At the r²SCAN level, the (110) surface plane of cubic Pd6YNaB (#216) shows a surface energy σ of 1.56 J/m^2. According to r²SCAN, the (10-11) surface plane of trigonal W30TaN48 (#162) has a surface energy σ of 2.08 J/m^2. According to r²SCAN, the (102) surface plane of tetragonal Co2LuP2 (#139) has a surface energy σ of 1.67 J/m^2. According to r²SCAN, the (22-1) surface of Pd5Sb3 (C2/c) (remark: perhaps lowered by a distortion) has a surface energy σ of 0.70 J/m^2. According to r²SCAN, the (11-20) surface plane of rhombohedral Zn3Li2Na2S5 (#160) has a surface energy σ of 0.50 J/m^2. At the r²SCAN level, the (101) surface plane of tetragonal AlAgTe2 (#122) shows a surface energy σ of 0.33 J/m^2. At the r²SCAN level, the (001) surface plane of monoclinic Sc2YGe6SbTe12 (#12) (remark: may be polar) shows a surface energy σ of 0.30 J/m^2. According to r²SCAN, the (110) surface plane of tetragonal ThSiO4 (#88) has a surface energy σ of 1.24 J/m^2. At the r²SCAN level, the (130) surface plane of orthorhombic Sc2LaS4 (#63) shows a surface energy σ of 0.63 J/m^2. According to r2SCAN+rVV10, the (0001) surface plane of alpha-GaLiO2 (same facet, different termination) (remark: may be polar) has a surface energy σ of 3.58 J/m^2. At the r²SCAN level, the (001) surface plane of triclinic Nb2Ta15Ti2Bi5O54 (#1) shows a surface energy σ of 1.00 J/m^2. According to r2SCAN+rVV10, the (110) surface plane of triclinic SnPbK2IBrCl4 (#2) has a surface energy σ of 0.22 J/m^2.